Simulation summary

| crystal | symmetry | case | theory | remark | result |
|---|---|---|---|---|---|
| corundum-type Ta2Mg4O9 | P-3c1 | - | r2SCAN meta-GGA | - | electron self-trapping energy 0.65 eV; self-trapped electron level depth 1.89 eV |
| monoclinic NbHf8Te7Se32 | C2/m | - | vdW-DF-cx | the magnetic order is undecided | max. atomic moment 0.46 Bohr magnetons; spontaneous magnetization 0.01 T |
| tetragonal Ga5CuTe8 (001) | P-42m | - | RPBE | relaxed again to a volume 8% larger than its try's | adsorption energy of atomic carbon at the GGA-RPBE level 4.94 eV |
| monoclinic Co2Th5 (100) | C2/c | non-spin-polarized | r2SCAN meta-GGA | - | E_vac − E_F 2.74 eV |